Simulation summary

[r²SCAN] interstitial H in amorphous In-W oxide (In:W = 5:1), charge -1, as a hydroxyl whose O is bonded to In at 2.19 Å, In at 2.23 Å, In at 2.30 Å, with the next O 2.29 Å from H (remark: a learned potential made the glass; this method's wavenumbers just missed their lab check): harmonic O–H stretch wavenumber = 3760 1/cm, O–H distance = 0.965 angstrom, Bader net charge on hydrogen = 0.59 e